With r²SCAN+rVV10, from the optical spectrum, we obtain for tetragonal KNa₂Li₂Bi₄ in #107 a Drude plasma energy ħω_p of 6.69 eV.
Calculations on hexagonal ZrBeP in #194 with r2SCAN meta-GGA yield a calculated density of 5.30 g/cm3, a decomposition energy (negative if stable) of 168 meV atom⁻¹, an E_coh per atom of 5.18 eV/atom and a DOS at the Fermi level of 0.48 per eV per atom.
With r2SCAN meta-GGA, we obtain for GdWH8 in I4mm a theoretical energy gap of 1.51 eV.
With r2SCAN meta-GGA, we obtain for monoclinic NbOI₂ (niobium oxide diiodide) in #5 a clamped-ion dielectric permittivity ε(∞) of 6.21, a minimum optical vibrational frequency of 54 cm⁻¹, a highest zone-centre vibrational frequency including the LO shift of 751 cm⁻¹, a maximum principal-axis Born charge Z* for Nb of 7.70 e and a largest principal refractive index of 2.86.
With r2SCAN meta-GGA, we obtain for NaAgTe in Pnma a net magnetization of 0.00 μB/atom.
With r2SCAN meta-GGA, we obtain for hexagonal LiYPb in #186 (NSP calculation) a calculated density of 7.01 g/cm3 and a DOS at the Fermi level of 0.168 per eV per atom.
With r2SCAN meta-GGA, we obtain for trigonal Li₃IrAl₂ in #164 an enthalpy of formation of -0.50 eV/atom.
With r²SCAN+rVV10, we obtain for cubic LiBeP in #216 a pressure dependence of the mean index of refraction d⟨n⟩/dP of 1.36 10⁻³ per GPa, a stress-optical constant C_max of 18.98 per TPa, a maximum M2 (longitudinal acoustic mode) of 5.30 10⁻¹⁵ s³/kg and a max. Brillouin FOM (n⁷p²/ρv) of 499 10⁻⁹ m² s/kg.
Calculations on RbCaI3 in Cmcm with r2SCAN meta-GGA yield a calculated density of 3.96 g/cm3, a decomposition energy (negative if stable) of -8 meV atom⁻¹ and an E_coh per atom of 3.14 eV/atom.
Calculations on Ca2Cu2Br in P63/mmc (wavelength: 633, thickness: 10) with r²SCAN+rVV10 yield a minimum ħω_p over polarizations of 0.81 eV, a reflectance R at λ = 633 nm of 56 %, a plasmonic figure of merit −ε′/ε″ at 633 nm of 0.00, a lightness in CIE L*a*b* colour space of 73, an a* of 5 and a b* value of 17.
Calculations on orthorhombic K₂CuGaP₂ in #72 with r²SCAN+rVV10 yield an average volume per atom of 21.4 Å³ per atom.
With r2SCAN meta-GGA, we obtain for orthorhombic WMnP in #62 a largest local moment of 2.10 Bohr magnetons, a saturation magnetisation μ_0M_s of 0.00 T, a magnitude of the spin polarization at the Fermi level of 0.0 % and an energy advantage of parallel spin alignment over the best alternative arrangement of -74 meV per magnetic atom.
With DFT (PBEsol), we obtain for tetragonal LiMoCrAl₅ in #123 an average volume per atom of 14.0 Å³ per atom.
Calculations on tetragonal BaZn₂GeSi in #107 with DFT (PBEsol) yield a phonon-limited resistivity along the most conductive direction at 300 K of 25.07 μΩ·cm, an electrical resistivity anisotropy ratio (max/min) of 1.58, a Ziman resistivity ρe-ph at T = 77 K of 5.02 μΩ·cm, a temperature coefficient of the phonon-limited resistivity at 300 K of 0.36 % per K, a Drude scattering time τ at 300 K of 12.4 fs and a plasma frequency (PBEsol) of 3.71 eV.
Calculations on PbBr6 in I4/mmm with r2SCAN meta-GGA yield a theoretical energy gap of 0.79 eV.
Calculations on YZnAsO in P4/nmm with r²SCAN+rVV10 yield a minimum optical vibrational frequency of 58 cm⁻¹, a highest zone-centre vibrational frequency including the LO shift of 565 cm⁻¹ and a combined spectral width of the hyperbolic regions of 267 cm⁻¹.
With HSE06 hybrid DFT, we obtain for inverse perovskite Sr₃GeO in #62 a theoretical energy gap of 0.78 eV.
Calculations on RaThO3 in P4/mbm with HSE06 hybrid DFT yield a theoretical energy gap of 4.71 eV.
Calculations on CaPdN in P4/nmm with r²SCAN+rVV10 yield an average volume per atom of 15.4 Å³ per atom.
Calculations on orthorhombic BaGa₂Te₄ in #21 with r²SCAN+rVV10 yield an average volume per atom of 35.8 Å³ per atom.
Calculations on tetragonal Li₄PdBi₅ in #123 with r²SCAN+rVV10 yield a net magnetization of 0.00 μB/atom.
Calculations on antiferroelectric potassium cyanide with r2SCAN meta-GGA yield a calculated density of 1.60 g/cm3, a decomposition energy (negative if stable) of 121 meV atom⁻¹ and an E_coh per atom of 4.79 eV/atom. When KCN (cubic, Fm-3m) is measured, the density is 1.52 g/cm³.
With r2SCAN meta-GGA, we obtain for rhombohedral SrSiF₆ (strontium hexafluorosilicate) in #166 a calculated density of 4.10 g/cm3, a decomposition energy (negative if stable) of -106 meV atom⁻¹ and an E_coh per atom of 5.28 eV/atom.
With r²SCAN+rVV10, we obtain for tetragonal Na₂(BF₄)F in #141 (remark: without LO-TO splitting) a maximum zone-center phonon frequency (no LO-TO splitting) of 1084 cm⁻¹.